Within r2SCAN, the barium palladium tin germanide BaPdSn$_{2}$Ge (space group No. 107) is found to have an energy of formation of -0.64 eV/atom.
the magnesium platinum arsenide MgPtAs (space group No. 216) was studied in r2SCAN, where its energy of formation equals -0.67 eV/atom.
Within r2SCAN, Mg$_{3}$BO$_{5}$H$_{2}$F (space group No. 6) is found to have an energy of formation of -2.59 eV/atom.
Within r2SCAN+rVV10, CoC$_{4}$N$_{2}$H$_{4}$Cl$_{2}$ (space group No. 65) is found to have an energy of formation of -0.27 eV/atom.
the cerium neodymium nitride Ce$_{3}$Nd$_{5}$N$_{8}$ (space group No. 166) was studied in r2SCAN, where its energy of formation equals -1.65 eV/atom.
Ag$_{2}$As$_{2}$Se$_{5}$ (space group No. 12) was studied in r2SCAN+rVV10, where its energy of formation equals -0.03 eV/atom.
Within r2SCAN, MgCo$_{2}$Sn$_{2}$ intermetallic (space group No. 59) is found to have an energy of formation of 0.03 eV/atom.
Within r2SCAN+U, the actinium copper palladium oxide Ac$_{2}$CuPdO$_{6}$ (space group No. 14) is found to have an energy of formation of -2.31 eV/atom.
Within r2SCAN, low-cristobalite AlPO4 (space group C2221) is found to have an energy of formation of -2.85 eV/atom. In experiments on AlPO4 (phase not stated), the formation enthalpy is -1733.8 kJ/mol (single crystal, 298 K).
Within r2SCAN+rVV10, CdBa$_{2}$O$_{2}$I$_{2}$ (space group No. 12) is found to have an energy of formation of -2.17 eV/atom.
Within r2SCAN+rVV10, GdNdH$_{2}$Cl$_{4}$ (space group No. 187) is found to have an energy of formation of -2.09 eV/atom.
Cs2TlScBr6 (space group R-3) was studied in r2SCAN+rVV10, where its energy of formation equals -1.83 eV/atom.
K$_{2}$CuSe$_{2}$O$_{6}$ (space group No. 12) was studied in r2SCAN, where its energy of formation equals -1.26 eV/atom.
rhombohedral AmIrH6 (space group R-3m, no. 166) was studied in r2SCAN, where its energy of formation equals -0.40 eV/atom.
Sc$_{2}$CS (space group No. 194) was studied in r2SCAN, where its energy of formation equals -1.54 eV/atom.
Within r2SCAN+rVV10, La$_{6}$GeSb$_{5}$ (space group No. 12) is found to have an energy of formation of -1.37 eV/atom.